DFT results

Calculations on C9H12N4S2 [Fdd2] with r2SCAN+rVV10 yield a conduction-band effective mass of 2.80 m_e.
Calculations on CaWON₂ [P1, No. 1] with r²SCAN yield a conduction-band effective mass of 0.73 m_e.